1. Sr3Al2O6 in C2/c: diffusion Monte Carlo on cohesion (with LDA's fixed nodes) DMC cohesive energy 5.79 eV per atom
2. alpha-silicon nitride (10-10) in P31c, trigonal: r²SCAN surface energy 3.01 J/m² [expt.: Si3N4 (phase not stated): mean surface energy 1.8 J/m² (powder, clean, not oxidised)]
3. GaNaO8S2 in C2/m, monoclinic: r²SCAN+rVV10 ΔEf -1.79 eV per atom
4. Co3Ga2Sn2 in Immm, orthorhombic: r²SCAN crystallographic density Dx 8.80 g/cm³, ΔE vs. competing phases 115 meV atom⁻¹, E_coh 3.76 eV per atom, Fermi-level density of states 0.38 per eV per atom
5. CuRhTe4 in P2_1/c, monoclinic: r²SCAN0 crystallographic density Dx 8.00 g/cm³, ΔE vs. competing phases -1 meV atom⁻¹
6. Ca2Ge3Pd4 in Cmce, orthorhombic: r²SCAN shear modulus μ 30.5 GPa, Young's modulus of elasticity 83 GPa
7. GaSbO4 in Cmmm: r²SCAN ΔEf -1.79 eV per atom
8. FePt2Cu in P4/mmm, double counting: fixed, kelvin: 600: PBEsol+DMFT at 600 K with a fixed double counting magnetic-ion contribution to the states at the poorer edge of the DMFT gap (0 if there is no gap or a wide band sets it) 0.00 %